Computed values

TiV2Mn (#71) was studied in PBEsol+SOC, where its theoretical band gap equals 0.0 eV.

Within r2SCAN+D3(BJ), a neutral Se vacancy (site 1 of 2) in In2SeS (P63mc) (48-atom cell, from the pure elements) is found to have a defect formation energy of 2.5 eV.

Cs2GeBrCl4I (#107) was studied in PET-OMat-S (machine-learned potential), where its ΔHf equals -1.4 eV per atom.

Hf substituting for W (next to 4 Ta and 4 W) in Ta2W5 (R-3m) (1 in 20) was studied in r2SCAN, where its energy of substitution equals 0.8 eV.

Within r2SCAN, the (101) surface of WGe2 (#139) (film 6.1 angstroms in thickness) is found to have an electron work function of 4.9 eV.

Within r2SCAN+SOC, Na substituting for Zr (14-fold site) in Zr3Pt5 (P4/mmm) (1 in 12) (remark: doubtful: it includes the strain energy of another functional's geometry) is found to have an energy of substitution of 3.0 eV.

LaCoZn (#189) was studied in PBEsol, where its density of electronic states g(E) within roughly 0.2 eV on either side of the Fermi level equals 0.686 states/eV per atom, its G_Hill equals 29.78 GPa, its E_VRH equals 79.84 GPa, its single-crystal elastic constant C11 equals 106.5 GPa, its single-crystal elastic constant C12 equals 59.49 GPa and its single-crystal elastic constant C13 equals 75.36 GPa.

Within PBEsol, CdAl4Sb2As2Se (#6) is found to have a strong optical absorption onset E_onset at 10 μm⁻¹ of 2.170 eV, a reflectance R at λ = 589 nm of 36.41 %, a RI at 589 nm of 4.000, an imaginary part of the refractive index at 589 nm of 0.402, a RI at 193 nm of 1.020 and an imaginary part of the refractive index at 193 nm of 2.274.

Within PET-OMAD-S (machine-learned potential), Ca2LaN2 (#166) is found to have an atomic volume of 22 Å^3/atom.

Within PBEsol, the (11-20) surface of InGaO2 (#166) (film 7.5 angstroms in thickness) (remark: doubtful) is found to have an electron work function of 4.2 eV.

Na7Ag5Sb4O16 (P2) was studied in GW (G₀W₀@r2SCAN), where its theoretical band gap equals 2.2 eV.

The point defect V_Al^0 in Ba2Al (#139) (supercell of 27 atoms) was studied in PBEsol, where its density of electronic states g(E) within roughly 0.4 eV on either side of the Fermi level equals 0.961 states/eV per atom.